magnesium-doped GaAs containing 40 mol% AlAs, with a dopant concentration of 10^18.2 cm⁻³, after growth in 10^−1 bar of hydrogen at 500 °C and anion share 0.2 followed by annealing at 400 °C | r²SCAN | log₁₀(p/cm⁻³): 18.06 | acceptor binding energy: 0.0377 eV | log₁₀ of the charge carried by compensating defects in e per cm³: 13.78 | supersaturation of the dopant: 0.153 eV
cadmium-doped GaSe with a dopant concentration of 10^17.2 cm⁻³, grown at 900 °C and anion share 0.7 | HSE06 defect energies in mass action | log₁₀(p/cm⁻³): 15.79 | log10 of the solid solubility limit in atoms/cm³: 17.79 | supersaturation of the dopant: -0.237 eV